At the r2SCAN shifted to the HSE06 gap level, AuNpO5 in C2/m shows a n(589 nm) at 32° from c of 2.47, a refractive index at 589 nm in a direction 11° from the a axis of 2.99 and a refractive index for 589 nm light polarised parallel to the b-axis of 3.27.

At the DFT (r2SCAN) level, orthorhombic Ba1 Rh3 Si6 in Cmcm shows an interband ε2 at 3 eV of 15 and an interband ε2 at 5 eV of 11.

According to DFT (r2SCAN), orthorhombic Bi1 O4 Zr1 in Cmmm (remark: metallic, and in good metals electrons carry most of the heat) has a bulk-to-shear modulus ratio of 2.29, a speed of longitudinal sound waves of 6.05 km s⁻¹, a speed of sound (transverse waves) of 3.18 km s⁻¹, an average speed of sound of 3.55 km s⁻¹, a ΘD of 438 K and a κph,min of 1.2 W/m·K.

According to r2SCAN+rVV10 shifted to the HSE06 gap, tetragonal Cu9 In11 Se20 in I-4 has a long-wavelength refractive index of 3.60, an ion-clamped dielectric constant of 13.0, a 589 nm refractive index of 3.31, an optical anisotropy Δn in the long-wavelength limit of 0.095, a Δn(589 nm) of 0.002 and a photon energy at which the direct absorption coefficient reaches 1 μm⁻¹ of 0.70 eV.